{"compound": "Ti2PdAg", "space_group": "Fm-3m", "system": "on the lattice of Sc2PdAg", "method": "HSEsol", "calculated band gap [eV]": 0.00}
{"compound": "SrS2", "space_group": "I4/mcm", "system": "at a pressure of 4.5 GPa", "method": "r²SCAN", "change in volume [%]": -7.000}
{"compound": "K2SnGeBr6", "space_group": "R3", "method": "WC", "remark": "doubtful: it includes the strain energy of another functional's geometry", "energy of formation [eV/atom]": -1.22}
{"compound": "ordered BaCa2PSb0.5As0.5", "space_group": "I4mm", "method": "GGA-PBEsol", "hole mass (harmonic mean over directions) [m_e]": 1.663, "highest zone-centre vibration of the computed cell [cm⁻¹]": 323.1, "energy of mixing from BaCa2PSb and BaCa2PAs in the P4mm structure [meV/atom]": 1.891}